First-principles data

1. 3-layer stack of InSe in AbbA CaaC AbbA stacking, stacking listed bottom to top, anions in uppercase, under an out-of-plane electric field D/ε0, positive pointing up, fixed atomic positions, step = top minus bottom vacuum potential, excluding the drop of the applied field itself: LDA (remark: not checked against measurements) dipole potential step at E_ext = -2 V/nm -4378.7 mV, dipole potential step at E_ext = -1 V/nm -2190.6 mV, dipole potential step at E_ext = -0.4 V/nm -876.2 mV, dipole potential step at E_ext = 0 V/nm 0.0 mV, dipole potential step at E_ext = 0.4 V/nm 876.2 mV, dipole potential step at E_ext = 1 V/nm 2190.6 mV
2. Hf0.5Zr0.5O2:Sc (12.5 cat%) in the monoclinic P21/c phase with compensating V_O on 3.12% of sites, σ = 0, single SQS configuration, Hf14Zr14Sc4O62: GGA-PBEsol (remark: not checked against measurements) ε_∞ (mean) 5.02
3. O interstitial in amorphous InGaZnO4 (cooling rate 3 K/ps), site forming a peroxide in charge state 0, one O bonded to Ga (2.02 Å) and In (2.22 Å), the other to two In (2.16 and 2.24 Å): HISS (remark: a learned potential made the glass; not checked against measurements, and a related check on crystals missed; a single hole may be bound too weakly; one site in one model) E_c − ε(−/0) 1.17 eV, E_c − ε(2−/−) 1.58 eV, acceptor ionization energy (−/0) 2.49 eV, ε(2−/−) − E_v 2.08 eV
4. clean GaN(10-10) slab, Si atom (in C2H6ClSi; bonded to 2 C and Cl, and to N of the surface) of reacted SiMe3Cl (split into C2H6ClSi (on Ga and N) and CH3 (on Ga)), adsorbate coverage of 1.01 per nm²: PBEsol ΔSCF on r2SCAN+rVV10 geometries (remark: not checked against measurements; other products may be lower) Si 2p3/2 photoelectron line shift in binding energy, with Si coordinated to 3 C and one Cl in TMCS vapor set to zero -0.21 eV
5. amorphous InGaZnO_x (In/Ga/Zn molar ratio 3/1/2), In atom (bonded to 5 O; to 6 O without the defect; 2.29 Å from the defect) at an O vacancy holding one H (charge +1; as H on metal; the missing O was bonded to 3 In; nearest metals In at 2.0 Å, In at 2.3 Å, In at 2.5 Å, Zn at 3.6 Å and In at 3.7 Å): HSE06 on r2SCAN geometries (remark: such values missed their lab check, which had only other elements; a learned potential made the glass) quadrupole coupling constant C_Q of ¹¹⁵In 244 MHz
6. gas-phase reaction Ru(CO)4(SMe2) → Ru(CO)4 + Me2S: ωB97M(2)//PBE0-D3(BJ) (remark: this method missed its lab check) bond strength as the dissociation enthalpy at T = 298 K 118.5 kJ/mol
7. short-circuited NiSi2(001)/wz-AlN(0001)/NiSi2(001) heterostructure with each electrode terminated by its Ni plane, 8 cation layers thick, fluorite-structure NiSi2 strained to match the film, single domain with abrupt interfaces: PBEsol with a finer k-mesh on r2SCAN+rVV10 geometries (remark: the same calculation in r2SCAN+rVV10 missed its lab check; an electrode reconstructed; includes any change in the interface's bonding) ferroelectric modulation of the electron barrier height (polarisation away from minus towards the electrode) 0.70 eV
8. amorphous In-Ga-Zn oxide (In:Ga:Zn = 2:1:1), O vacancy (charge +1; the missing O was bonded to 3 In and 1 Zn; nearest metals Zn at 1.9 Å, In at 2.0 Å, In at 2.4 Å, In at 2.7 Å and Zn at 3.5 Å): HSE (remark: not checked against measurements; a learned potential made the glass) E(q) − [E(q+1) + E(q−1)]/2 (positive means charge state q is never stable) 1.13 eV
9. step in which adsorbed C2H5 and adsorbed O react to give adsorbed C2H4 and adsorbed OH on Ru(10-15): optB88-vdW//rev-vdW-DF2 (remark: not checked against measurements) reaction energy relative to isolated adsorbed species, without coadsorbate interactions -0.16 eV
10. amorphous InGaZnO_x (In/Ga/Zn molar ratio 1/2/1), Zn atom (with a share of the trapped electrons; neighbours O at 1.98, 2.12 and 2.18 Å; nearest metal Zn at 2.47 Å; 3.6 Å from the defect) at interstitial H (charge -1; as a hydroxyl; nearest metals Ga at 2.5 Å, Ga at 2.6 Å, Ga at 2.6 Å, In at 2.7 Å and Ga at 3.4 Å): r²SCAN (remark: not checked against measurements; a learned potential made the glass; metals trap two of the electrons, and in HSE06 such forms are almost never as stable as charge +1; includes a lasting rearrangement of the glass; without the cell's charged background, about 0.2 eV higher per unit of positive charge; with the core hole its sign may differ) Zn 1s BE shift (initial state only) vs. mean Zn BE of the defect-free film 0.99 eV, Zn 1s binding energy shift without final-state effects, relative to the same atom in the absence of the defect 0.85 eV
11. monoclinic zirconia (space group P2_1/c), substitutional S impurity at the O site, oxygen site having 3 zirconium neighbours, mean distance 2.09 Å, excess of spin-up over spin-down worth 1 μB at charge +5 and 0 μB at charge +4, charge +4 relaxed to a metastable form: HSE (remark: it has rearranged away from the named sites; one charge is never the lowest (negative U); an unsure charge correction; the host itself traps this carrier about as well) ε(4+/5+) − E_v 0.55 eV, E_c − ε(4+/5+) 4.74 eV
12. wurtzite zinc oxide, substitutional Al impurity at the Zn site adjacent to a substitutional Na impurity at the Zn site, charge 0, atom: O with 1 Al at 1.75 Å, 2 Zn at 1.98 to 1.99 Å and 1 Na at 2.23 Å, 1.7 Å from the defect: r2SCAN ΔSCF (remark: such values missed their lab check) E_B(O 1s) − E_B(O 1s, perfect crystal) 0.12 eV, initial-state O 1s binding-energy shift with respect to the pristine crystal -0.35 eV, final-state contribution to the O 1s core-level shift relative to the perfect crystal 0.47 eV
13. amorphous In-Ga-Zn oxide (In:Ga:Zn = 5:1:6), O atom (bonded to 1 In and 2 Zn; 3.46 Å from the defect) at an O vacancy holding one H (charge -1; as H on metal; the missing O was bonded to 3 In; nearest metals In at 1.9 Å, In at 2.2 Å, In at 2.4 Å, In at 2.5 Å and Ga at 3.6 Å): HSE06 on r2SCAN geometries (remark: such values missed their lab check; a learned potential made the glass; it may ionize in a larger cell; metals trap two of the electrons, and in HSE06 such forms are almost never as stable as charge +1; includes a lasting rearrangement of the glass; the sign means little, as η is near 1) electric quadrupole coupling constant C_Q of the O-17 nucleus -3.42 MHz
14. WF5(a) → WF4(a) + F(a) on the W(110) facet: r2SCAN+rVV10//rev-vdW-DF2 (remark: this method puts whole depositions too far uphill) reaction energy relative to isolated adsorbed species, without coadsorbate interactions -0.55 eV
15. Si(001)/Si4O5N2 interface, Si dangling bond (backed by three Si, a model of the Pb1 centre) near the interface, 1.0 Å into the Si from interface 2, total charge 0, reaction: among the atoms of Si-F + H2O, a step that breaks Si-F and Si-O and forms Si-O and Si-F: RPBE (remark: one path at one site in one model; not checked against measurements) reaction energy 0.83 eV
16. bare (0001) face of alpha-phase Al2O3, etch step *Al + *OH + HCl(g) → *Al-Cl + H2O(g) (HCl turning OH into H2O; once the site has reacted with 1 HCl), 1.37 nm² surface cell: r2SCAN+rVV10 (remark: not checked against measurements) energy of adsorption before the reaction step (negative if bound) -0.93 eV, ΔE_rxn (separated reactants → separated products) 0.65 eV, energy of the adsorbed product state with respect to the separated reactants -0.93 eV, E_des(product) 1.58 eV